the study of a defect (r2SCAN, along one configuration coordinate) predicts that Ca on La's site in La2MgTe3Se [Pnma] has a room-temperature spectral width of the acceptor emission of 0.40 eV and a defect electron-phonon coupling strength (Huang-Rhys S) of 31.8. DFT-r2SCAN predicts that the (010) surface of TiTaFeCoAs2 [Pmm2] (no spin) has a surface energy γ of 2.38 J/m^2.